DFT results

Calculations on a free-standing (010) slab of polar orthorhombic (Pca21) HfO2 with 6 cation layers (polar axis c, with 2 × (O replaced by 2 F) on each face per 26 Å² cell) with HSE06 on r²SCAN+rVV10 geometries (remark: not checked against measurements; the bare film is only metastable; it may have no barrier to the lower form; only metastable) yield a ΔE per O → 2 F exchange vs. the bare slab (HF in, H2O out, negative if favorable) of -2.433 eV and an ionisation energy change ΔIE from the bare film (bulk band-edge reference, two-face average) of -0.14 eV.